Pd(111) at 180 °C with a lattice strain of −1.7%
functional: RPBE adsorption energies and vibrations in a desorption rate by detailed balance
T_desorption: 481 K

Pt3Sn-coated ruthenium (0001) at 200 °C under a strain of +2%
functional: RPBE adsorption energies and vibrations in a desorption rate by detailed balance
T_desorption: 192 K